First-principles data

According to r2SCAN, O vacancy with added F near the amorphous HfO<sub>2</sub>/amorphous InGa<sub>3</sub>Zn<sub>2</sub>O<sub>8</sub> interface (2.0 Å into the a-HfO<sub>2</sub> from interface 1) (remark: one site in one model; shallow levels aren't counted) has a thermodynamically stable charge state for all Fermi levels in the gap of amorphous InGa<sub>3</sub>Zn<sub>2</sub>O<sub>8</sub> of 1 e.